compound; space group; theory; remark; result
Ca₃Ir₃Zn; Cmcm; r²SCAN; -; "average Bader volume of Ca 14.1 Å³; average Bader volume of Ir 30.0 Å³; average Bader volume of Zn 17.8 Å³"
Ba₂Ga₃Bi₂; C2/m; r²SCAN+rVV10; -; "EF-referenced center of mass of the occupied Bi 6s partial DOS -11.03 eV; number of 6p electrons per bismuth atom in filled states 3.8; EF-referenced center of mass of the occupied Bi 6p partial DOS -2.50 eV"
SrInBi; Pnma; r²SCAN+rVV10; metallic, and in good metals electrons carry most of the heat; "bulk-to-shear modulus ratio 2.34; longitudinal wave speed cL 2.70 km/s; transverse sound velocity 1.41 km/s; average sound velocity 1.58 km/s; Debye temperature 144 K; minimum phonon thermal conductivity 0.29 W/m·K"
K₃As₂Br₆Cl₃; P3̄m1; r²SCAN+rVV10; -; "shortest As–Br bond length 2.48 Å; shortest As–Cl bond length 2.68 Å; shortest K–Cl bond length 3.37 Å"